Calculated properties

Calculations on hexagonal CrRbO2 in P6_3/mmc with r2SCAN+rVV10 yield a mass density of 5.50 g cm⁻³, an energy above the lowest-energy combination of other phases of 17 meV/atom and a cohesive energy of 4.66 eV atom⁻¹. Calculations on hexagonal bismuth tellurochloride in P6_3mc with r2SCAN+D4 yield a mass density of 6.15 g cm⁻³ and an energy above the lowest-energy combination of other phases of -32 meV/atom. Calculations on orthorhombic WMnN2 in Pbcm with DFT (r2SCAN) yield a mass density of 10.91 g cm⁻³ and a cohesive energy of 5.82 eV atom⁻¹. With DFT (PBE), we obtain for hexagonal NaKTeO3 in P6_3 a mass density of 3.59 g cm⁻³ and a cohesive energy of 3.73 eV atom⁻¹. With r2SCAN+rVV10, we obtain for LiB3O5 in P21 a mass density of 2.41 g cm⁻³, an energy above the lowest-energy combination of other phases of 69 meV/atom and a cohesive energy of 6.41 eV atom⁻¹. Experimentally, LiB3O5 (Pna21) has a density of 2.47 g/cm³ (single crystal, X-ray density, X-ray diffraction). With DFT (r2SCAN), we obtain for monoclinic lanthanum pentaphosphide in P2_1/m a mass density of 3.67 g cm⁻³, an energy above the lowest-energy combination of other phases of -14 meV/atom and a cohesive energy of 4.17 eV atom⁻¹. With DFT (r2SCAN), we obtain for Heusler GaTaCo2 a mass density of 11.85 g cm⁻³, an energy above the lowest-energy combination of other phases of -111 meV/atom, a cohesive energy of 5.43 eV atom⁻¹ and a density of states at the Fermi level of 0.18 per eV per atom. With DFT (r2SCAN), we obtain for orthorhombic PtRb2Te2 in Immm a mass density of 5.83 g cm⁻³, an energy above the lowest-energy combination of other phases of -50 meV/atom and a cohesive energy of 3.31 eV atom⁻¹. Calculations on tetragonal AgRbBr3 in I4/mmm (NM calculation) with HSEsol yield a mass density of 4.80 g cm⁻³. With DFT (r2SCAN), we obtain for RbCuMoS4 in I-4 a mass density of 3.43 g cm⁻³ and a cohesive energy of 4.02 eV atom⁻¹. Calculations on monoclinic ScNaGe2O6 in C2/c with DFT (r2SCAN) yield a mass density of 4.14 g cm⁻³, an energy above the lowest-energy combination of other phases of -36 meV/atom and a cohesive energy of 5.42 eV atom⁻¹. With DFT (r2SCAN), we obtain for half-Heusler HfIrSb in F-43m a mass density of 13.09 g cm⁻³, an energy above the lowest-energy combination of other phases of -280 meV/atom and a cohesive energy of 6.39 eV atom⁻¹. Calculations on tetragonal CrK2F5 in P4/mmm with r2SCAN+U yield a mass density of 2.76 g cm⁻³. With DFT (r2SCAN), we obtain for monoclinic silver perrhenate in C2/m a mass density of 6.35 g cm⁻³, an energy above the lowest-energy combination of other phases of 40 meV/atom and a cohesive energy of 5.00 eV atom⁻¹. In the lab, AgReO4 (I41/a) shows a density of 7.05 g/cm³ (298 K). With DFT (r2SCAN), we obtain for tetragonal WHg3O6 in P4_2/mnm (NM calculation) a mass density of 10.23 g cm⁻³ and a cohesive energy of 3.73 eV atom⁻¹. With optB86b-vdW, we obtain for orthorhombic Pb3IF5 in Amm2 a mass density of 7.75 g cm⁻³.